reaction Mo(CH2CHCH2)Cp(CO)2(g) + 1/3 CH3OH(g) → Mo(s) + 8/3 CH2CCH2(g) + 1/3 HCHO(g) + 2 CO(g) by CCSD(T) with measured sublimation enthalpies -> change in enthalpy on reaction, ΔH, at 298 K 4.68 eV